DFT results

PBE run on hexagonal NbSSe in P6₃mc, sheet, 2 layers finished: density of states within about 0.2 eV of the Fermi energy = 0.903 states/eV per atom
rev-vdW-DF2 run on hexagonal MoP in P6̄m2 finished: density of states within about 0.2 eV of the Fermi energy = 0.383 states/eV per atom, mean Fermi velocity ⟨vF⟩ = 6.284 10⁵ m/s
PBE run on WC-type NbN in P-6m2, (11-20) surface, 10.3 Å film finished: density of states within about 0.2 eV of the Fermi energy = 0.462 states/eV per atom
optB88-vdW run on fcc Ru(111) slab, 6.5 Å film finished: density of states within about 0.2 eV of the Fermi energy = 0.961 states/eV per atom
r2SCAN run on Ir3Rh in C2/m, (010) surface, 8.1 Å film finished: density of states within about 0.2 eV of the Fermi energy = 1.225 states/eV per atom
LDA run on NbTaC in P3m1 finished: density of states within about 0.2 eV of the Fermi energy = 0.317 states/eV per atom, mean Fermi velocity ⟨vF⟩ = 3.111 10⁵ m/s
PBE+D3(BJ) run on monoclinic Ag₃O₄(010) slab in P2₁/c, 9.2 Å film finished: density of states within about 0.2 eV of the Fermi energy = 0.601 states/eV per atom
r2SCAN run on cubic NbC(110) slab in F4̄3m, 8.5 Å film finished: density of states within about 0.2 eV of the Fermi energy = 0.334 states/eV per atom
LDA run on rock-salt ZrN(001) slab, 13.7 Å film finished: density of states within about 0.2 eV of the Fermi energy = 0.296 states/eV per atom
WC run on fcc Mg finished: density of states within about 0.2 eV of the Fermi energy = 0.468 states/eV per atom, mean Fermi velocity ⟨vF⟩ = 10.94 10⁵ m/s
PBEsol run on orthorhombic Ta₂WMo₂ in Fmmm finished: density of states within about 0.2 eV of the Fermi energy = 0.542 states/eV per atom
r2SCAN+rVV10 run on monoclinic MoSn₂S₆ in C2/m, sheet, 1 layer finished: density of states within about 0.2 eV of the Fermi energy = 0.232 states/eV per atom, spin polarization ratio near the Fermi energy = 33.91 %, maximum spin magnetic moment on a single atom = 1.423 μB